Computed values

VMnNiGa [F-43m, cubic] by BEEF-vdW (remark: doubtful: it includes the strain energy of another functional's geometry) → VMn2Ga–VNi2Ga mixing energy (Fm-3m endmembers as reference) 29.24 meV atom⁻¹
V2MnNi3Ga2 [Pn-3m] by r²SCAN (remark: doubtful: a missing or small moment may come from starting with too little spin, or none) → VMn2Ga–VNi2Ga mixing energy (Fm-3m endmembers as reference) 58.56 meV atom⁻¹
V4Mn7NiGa4 [P-43m, cubic] by BEEF-vdW (remark: doubtful: it includes the strain energy of another functional's geometry) → VMn2Ga–VNi2Ga mixing energy (Fm-3m endmembers as reference) -12.16 meV atom⁻¹